Calculated properties

Compound, Symmetry, Theory, E_f [eV per atom]
ordered Al1.5Ga0.5O3, R3, MACE-MPA-0 (machine-learned potential), -2.9
Sn4As3, R-3m, PET-OMat-S (machine-learned potential), -0.1